When an isolated slab of 10 cation layers cleaved from bulk α-Ga2O3 (corundum, R-3c) along the (11-20) plane (indexed on a 5.0 × 5.0 × 13.4 Å cell, bare) is calculated with r2SCAN+rVV10 (remark: not checked against measurements), the layer-averaged cation Bader charge (cation layer 1 from the surface, mean of top and bottom) is 1.91 e, the layer-averaged cation Bader charge (cation layer 2 from the surface, mean of top and bottom) is 1.97 e, the layer-averaged cation Bader charge (cation layer 3 from the surface, mean of top and bottom) is 1.98 e, the layer-averaged cation Bader charge (cation layer 4 from the surface, mean of top and bottom) is 1.98 e and the layer-averaged cation Bader charge (cation layer 5 from the surface, mean of top and bottom) is 1.98 e.

When Ru diffusion along the Cu(111)/Si-terminated 3C-SiC(111) coincidence interface (matched at 13:9 surface cells, rotated by 13.9°, SiC strained by -1.4% and -1.4%) is calculated with DFT (r2SCAN) (remark: this method missed its lab check; an idealized interface), the substitutional ruthenium energy relative to the most stable ruthenium state there is 0.00 eV.

When the reaction HCOOH* → HCO* + OH* on Rh(211) precovered with 1.7 hfac per nm² (1.78 nm² cell, hfac: hexafluoroacetylacetonate) is calculated with harmonic transition-state theory on r2SCAN+rVV10//rev-vdW-DF2 (remark: the same calculation in rev-vdW-DF2 missed its lab check on clean surfaces' barriers; the layer has a lower arrangement that the search missed; the search may have missed a lower arrangement of the layer; any barrier to entering the layer is left out; the slab's lower magnetic state isn't used), the common logarithm of the reaction probability per surface collision from the gas phase at 300 °C, layer blocking not included is -0.1.

When La on Hf's site next to Y on Hf's site in HfSiO4 (I41/amd) (charge 0, spin 1, about C1 symmetry, nucleus: Si with 4 O at 1.60 to 1.62 Å, 6.25 Å from the atom with the most spin) is calculated with PBEsol on HSE06 geometries (remark: the defect's images may have set the spin's place; the isotropic part lacks core polarization), the ²⁹Si a_iso is 9.61 MHz and the ²⁹Si anisotropic hyperfine parameter b (with A∥ = a + 2b) is -0.03 MHz.

We ran r2SCAN with HSE06 band edges on phosphorus-site fluorine (FP) in cubic Al3 In1 P4 (P-43m) (an ordered alloy) (remark: such peaks were too low in GaN) and found that its emission maximum assuming radiative electron capture by a center of charge +2 is 0.88 eV.

When the ligand transfer F* + Ga(NMe2)3 → NMe2* + GaF(NMe2)2, which hands NMe2 to a top La atom (originally bonded to 9 F) on LaF3(0001) (1.33 nm² cell) is calculated with r2SCAN+rVV10, the N-La separation at the saddle point (bond formed in the reaction) is 2.46 angstrom, the Ga-F separation at the saddle point (bond formed in the reaction) is 1.90 angstrom, the r(Ga-N) at the TS, bond broken is 3.04 angstrom and the lower bound on the imaginary-mode wavenumber of the transition state is 69 cm-1.

When zirconium-site iridium (IrZr) in monoclinic ZrO2 (net spin 2 μB at charge +1 and 1 μB at charge 0) is calculated with DFT (r2SCAN) (remark: the spin is unsure; such values missed their lab check), the full width at half maximum of the emission band at 0 K for electron capture at charge +1 is 0.48 eV.

We ran PBE0-D3(BJ)/SMD//B3LYP-D4 on the Si–H oxidation reaction between Si(OH)3-H and H2SO5 in water (3 further explicit waters, etchant at 1 mol/L, its parts already together, multistep oxidation) (remark: this method missed its lab check; the change with temperature is unreliable) and found that its log10 of the Eyring rate constant per bond (s⁻¹) at 80 °C and 1 M preassociated etchant is -0.1 and its log10 of the Eyring rate constant per bond (s⁻¹) at 130 °C and 1 M preassociated etchant is 0.4.

We ran DFT (r2SCAN) on a Ga atom (bonded to 4 O; 2.54 Å from the defect) at interstitial H (charge -1; as a hydroxyl; nearest metals Ga at 2.5 Å, Zn at 2.5 Å, Ga at 2.5 Å, Ga at 2.5 Å and Ga at 2.7 Å) in amorphous In-Ga-Zn oxide (In:Ga:Zn = 1:4:1) (remark: such values missed their lab check; a learned potential made the glass; metals trap two of the electrons, and in HSE06 such forms are almost never as stable as charge +1; includes a lasting rearrangement of the glass) and found that its ⁷¹Ga quadrupole coupling C_Q (eQV_zz/h) is 14.0 MHz and its quadrupolar asymmetry is 0.82.

When interstitial O at the As core of the 30° Shockley partial in BAs (F-43m) (Burgers vector 1/6⟨112⟩, line along ⟨110⟩, glide plane (111), core structure: glide set, with its core atoms paired along the line, one defect per 13.5 Å of line) is calculated with DFT (r2SCAN), the distance between oxygen and its closest atom in the bulk, charge 0 is 1.38 angstrom, the q_Löwdin(O), bulk, defect charge 0 is -0.59 e and the ΔV_rel (bulk, q = 0) is 12.5 Å3.

When vacancy-containing BaZrO3 perovskite (1 Ba-site and 1 O-site vacancy in 8 formula units) (lowest arrangement found, stress-free, space group Amm2) is calculated with r2SCAN+rVV10 (remark: not checked against measurements), the effective coordination number (ECoN) of Zr is 5.7, the largest deviation of Zr from its ideal lattice site is 0.15 angstrom and the largest deviation of O from its ideal lattice site is 0.30 angstrom.

We ran PBEsol on r2SCAN geometries on osmium diffusion by exchange with a vacancy in hexagonal C1 Mo1 (P-6m2) (on Mo's site, paired with a vacancy of Mo) (remark: not checked against measurements) and found that its binding energy of the solute–vacancy pair (positive values mean binding) is 0.28 eV.

We ran PBEsol ΔSCF on r2SCAN+rVV10 geometries on an N atom (bonded to 2 C and Hf; one of 2 alike) of intact adsorbed Hf(NMe2)4 on AlN(0001), with three F for every four top Al atoms (coverage 1.00 per nm²) (remark: its lab check passed, but had no case like this; the slab has an unscreened polarization field; partly dissociated, with a bond stretched by over 18%; the slab's own field lowers the top's lines by roughly 0.55 eV against the substrate's; a bond of the surface opens) and found that its N 1s binding energy (referenced to the vacuum level of the adsorbate-free surface, calibrated to one measured line) is 403.67 eV and its N 1s relative binding energy (substrate line set to zero) is 0.20 eV.

When an ordered alloy formed by replacing 1 out of every 8 In atoms with Al in In1 P1 (F-43m) (neutral In7AlP8 cell of symmetry F-43m, in shear on (111) along [11-2], other stresses relaxed) is calculated with DFT (r2SCAN), the strain energy at 1.4% shear strain is 0.4 meV/atom, the strain energy at 3.5% shear strain is 2.6 meV/atom, the strain energy at 7% shear strain is 10.1 meV/atom, the strain energy at 10.5% shear strain is 21.8 meV/atom, the strain energy at 14% shear strain is 37.3 meV/atom and the strain energy at 17.5% shear strain is 55.9 meV/atom.

We ran DFT (r2SCAN) on an O atom (bonded to 3 Ga; 3.49 Å from the defect) at an O vacancy holding one H (charge -1; as H on metal; the missing O was bonded to 2 Ga and 1 Zn; nearest metals Ga at 1.2 Å, Ga at 1.8 Å, Zn at 2.1 Å, Ga at 3.4 Å and Ga at 3.7 Å) in a-Ga-Zn-O (cation ratio Ga:Zn = 1:1) (remark: not checked against measurements; a learned potential made the glass; metals trap two of the electrons; without the cell's charged background, about 0.2 eV higher per unit of positive charge; with the core hole its sign may differ) and found that its O 1s binding energy shift in the initial-state approximation, relative to the O mean in the pristine film is -0.11 eV and its initial-state O 1s core-level binding energy shift relative to the same atom in the defect-free structure is -0.16 eV.

We ran B3LYP-D4/C-PCM on the first TS in the Si-N bond-breaking reaction of OH⁻(aq) with the SiBN model cluster SiF3-NHBH2 (3 further explicit waters, etchant at 1 mol/L, associative path; at this point: Si-O forms and H transfer) and found that its length of the Si–N bond to the leaving group is 1.685 angstrom, its absolute value of the imaginary frequency is 51 cm-1, its length of the forming Si–O bond is 2.815 angstrom and its angle θ between the incipient bond and the bond to the leaving group (LG) is 77 degrees.

We ran a collision-limit estimate on CCSD(T)//PBE0-D3(BJ) on the gas-phase reaction ZnCpMe → ZnMe + Cp (remark: not checked against measurements) and found that its log₁₀ of the upper-bound high-pressure-limit rate coefficient in s⁻¹ at 200 °C is -17.7, its log₁₀ of the upper-bound high-pressure-limit rate coefficient in s⁻¹ at 300 °C is -11.3 and its log₁₀ of the upper-bound high-pressure-limit rate coefficient in s⁻¹ at 400 °C is -6.7.

We ran RPBE//rev-vdW-DF2 on the reaction CH3OH* → CH3O* + H* on Ru(0001) precovered with 1.3 dmbd per nm² (1.59 nm² cell, dmbd: 2,3-dimethylbutadiene) (remark: not checked against measurements) and found that its reaction energy at infinite separation of the adsorbed species is -0.52 eV.

When Ca-doped wurtzite Zn0.67Mg0.33O with Ca on 4.17% of cation sites (stress-free, one quasi-random Zn30Mg16Ca2O48 cell) is calculated with HSE06 on r2SCAN+rVV10 geometries (remark: this method missed its lab check), the theoretical energy gap (counting any defect levels) is 3.4 eV.

We ran hybrid DFT (HSE06) on Sn_Si close to the SiO2–Si3N4 interface (1.2 Å into the amorphous SiO2 from interface 2, at a site bonded to 1 N + 3 O) (remark: one site in one model; shallow levels aren't counted) and found that its lowest-formation-energy charge state with the Fermi level at the valence band edge of amorphous Si3N4 is 0.00 e and its most stable charge state when E_F lies at the CBM of a-Si3N4 is -2 e.

We ran DFT (r2SCAN) on an O atom (bonded to 2 In, 1 Ga and 1 Zn; 2.95 Å from the defect) at interstitial H (charge +1; as a hydroxyl; nearest metals Zn at 2.3 Å, Ga at 2.5 Å, Ga at 2.6 Å, In at 2.6 Å and In at 2.9 Å) in amorphous In-Ga-Zn oxide (In:Ga:Zn = 2:1:3) (remark: such values missed their lab check; a learned potential made the glass) and found that its ¹⁷O quadrupolar coupling constant C_Q is 0.96 MHz and its quadrupolar asymmetry is 0.31.

When iridium-site indium (InIr) in tetragonal Ir1 O2 (P4_2/mnm) is calculated with PBEsol on r2SCAN geometries (remark: not checked against measurements), the dissolution energy of In with elemental bulk In and Ir as reference states is -1.27 eV.

We ran rev-vdW-DF2 on an ordered monolayer of the phosphonic acid C6H2F5O3P (R-PO(OH)2 → RPO3H* + ½ H2, R = pentafluorophenyl) on clean NiAl(110) surface (3.46 molecules per nm², 2 per cell) (remark: this kind of calculation missed its lab check; such changes were mostly too negative) and found that its work function shift ΔΦ on coating is -0.38 eV.

When Rh on Zn's site in wurtzite ZnO (P63mc) (neutral, 3 unpaired electrons, 1e20 defects/cm³, averaged over directions) is calculated with PBEsol (partly with r2SCAN force constants) + T-matrix and Boltzmann transport (remark: the same calculation in r2SCAN missed its lab check; leaves out scattering by the defect's spin or reorientation), the reduction in lattice thermal conductivity at 300 K is 39 % and the increase in inverse thermal conductivity at 300 K is 14 m K/kW.

We ran r2SCAN+rVV10 on one Br atom on free-standing graphene with a six-atom hole (one ring) whose 6 rim atoms each carry one H (at the transition state for passing through) and found that its perpendicular distance to the sheet mid-plane is 0.00 angstrom, its Bader net charge Q_Br is -0.45 e, its site-projected magnetic moment of Br inside its PAW sphere is 0.20 Bohr magnetons, its shortest guest–sheet Br–H distance is 2.13 angstrom, its largest shift in position of a sheet atom is 1.24 angstrom and its deformation energy E_def of the sheet is 1.05 eV.

When an O vacancy near the interface of Hf0.5Zr0.5O2/SiO2 on Si(001) (1.1 Å into the amorphous Hf0.5Zr0.5O2 from interface 2, the first interface of SiO2 with Hf0.5Zr0.5O2, at a site bonded to 1 Hf + 2 Zr) is calculated with HISS (remark: one site in one model; shallow levels aren't counted; a lower structure may be missing), the stable charge state at the Si VBM is 2 e and the equilibrium defect charge for the Fermi level at E_C of Si is 0.00 e.

When the gas-phase protolysis RhF6 + CH3OH → Rh(CH3O)F5 + HF is calculated with transition-state theory with Eckart tunneling on ωB97M-V//ωB97X-D3(BJ) (remark: this method missed its lab check on rates; in ωB97M-V at 300 °C it's limited by collisions, so only an upper bound; a structure keeps a stray imaginary mode; needs a change of spin, so may be far slower; overstated, as the saddle lies below the reactants), the log₁₀(k_∞/cm³ molecule⁻¹ s⁻¹) at 100 °C for the quartet pathway is -9.4, the log₁₀(k_∞/cm³ molecule⁻¹ s⁻¹) at 200 °C for the quartet pathway is -9.3, the log₁₀(k_∞/cm³ molecule⁻¹ s⁻¹) at 300 °C for the quartet pathway is -9.3 and the log₁₀(k_∞/cm³ molecule⁻¹ s⁻¹) at 400 °C for the quartet pathway is -9.3.

When the etch step (*Si)3Si(CH3) + HF(g) → (*Si)2SiF(CH3) + *SiH (HF breaking the Si-Si back bond) on Si(111) with a monolayer of H (one on each outermost Si atom) (1.15 nm² cell) is calculated with transition-state theory on rev-vdW-DF2//r2SCAN+rVV10 (remark: r2SCAN+rVV10 missed its lab check on barriers; a lower path may exist), the log10 reaction rate (s⁻¹ per free site, from gas, 1 Torr, 25 °C) is -24.9, the log10 reaction rate (s⁻¹ per free site, from gas, 1 Torr, 250 °C) is -12.9, the log10 reaction rate (s⁻¹ per free site, from gas, 1 Torr, 600 °C) is -6.5 and the log10 of the rate constant in s⁻¹ for reaction from the adsorbed state at 25 °C is -18.7.

We ran HSE06 + a hydrogenic model with r2SCAN's band mass on lead-site arsenic (AsPb) in B1 PbS (remark: spin-orbit coupling matters here, and is left out; this method missed its lab check) and found that its transition level ε(1+/0) measured from the VBM is 0.80 eV and its transition level ε(1+/0) measured down from the CBM is 0.00 eV.

When missing O atom with H added, near the boundary of amorphous La2O3 on amorphous SiO2 (1.6 Å into the amorphous SiO2 from interface 1) is calculated with hybrid DFT (HSE06) (remark: one site in one model; not checked against measurements), the H binding energy at fixed charge state q = 0 (free-atom reference, positive = bound) is 1.21 eV and the binding energy with respect to atomic H (positive = exothermic binding) at E_F = E_C of amorphous La2O3 is 3.12 eV.

When In–O bond cleavage in InCl2(H2O)-OIn(OH)2(H2O) (a cluster model of In2O3) by HF together with H3O⁺ in aqueous solution (3 further explicit waters, etchant at 1 mol/L, its parts already together, a path on which the metal first binds the new group) is calculated with r2SCAN-D4/SMD//B3LYP-D4 (remark: this method missed its lab check; a structure keeps a stray imaginary mode; includes the metal's uptake of water; the metal may hold too few waters; forms with a further bridge, which can be much lower, were left out), the relative Gibbs energy of the pre-reactive complex (25 °C, separated reactants as zero) is -119.7 kJ/mol.

We ran hybrid DFT (HSE06) on a phosphorus vacancy near the interface of Al2O3 with the In-terminated (001) surface of InP (7.9 Å into the InP from interface 2, the lower cation-terminated (001) face of InP against Al2O3, at a site bonded to 4 In) (remark: one site in one model; a metastable level; this method missed its lab check; includes rebonding) and found that its ε_vert(0→-1) − E_VBM(InP) is 1.56 eV, its reorganisation energy released in charge state -1 after vertical charge transition from 0 is 0.64 eV, its ε_vert(-1→0) − E_VBM(InP) is 0.48 eV, its reorganisation energy released in charge state 0 after vertical charge transition from -1 is 0.44 eV and its offset ΔQ of the potential energy minima in the configuration coordinate diagram, 0/-1 is 11.8 amu^½ Å.